First-principles data

crystal	symmetry	case	functional	result
Ba4La16Ni20Sn37Sb3	Cm	-	r2SCAN	density ρ 7.51 g/cm³; formation energy with respect to competing phases 26 meV/atom; E$_{coh}$ 4.33 eV/atom; density of states at the Fermi level 0.46 per eV per atom
Hg3ZnTe4	I-42m	(110) surface	r2SCAN+rVV10	surface energy σ 0.3 J/m²
Sc$_{4}$As$_{3}$Se	P-6m2	-	PBEsol	E$_{f}$ -1.5 eV/atom
ordered Mg$_{0.5}$Zn$_{0.5}$BeSe$_{2}$	Pmn2$_{1}$	-	r2SCAN	magnetic moment per atom 0.0 Bohr magnetons per atom
Nb5CoGa2	I4/mcm	(111) surface	r2SCAN	surface energy σ 2.4 J/m²
Zr$_{2}$W$_{3}$Re	R-3m	-	LDA	density ρ 14.53 g/cm³; formation energy with respect to competing phases -16 meV/atom; density of states at the Fermi level 0.45 per eV per atom
Hf2O3Te	Pca21	-	r2SCAN+rVV10	density ρ 9.60 g/cm³; formation energy with respect to competing phases 54 meV/atom; E$_{coh}$ 7.16 eV/atom
Pt$_{5}$Sn$_{2}$	P4/mmm	-	r2SCAN	cell volume per atom 18 Å³ per atom